Calculated properties

When monoclinic ordered Ag8Si0.5Ge0.5 in C2/m is calculated with DFT-LDA (remark: doubtful: it includes the strain energy of another functional's geometry), the energy of mixing from Ag8Ge and Ag8Si in the I4/mmm structure is 0.213 meV/atom.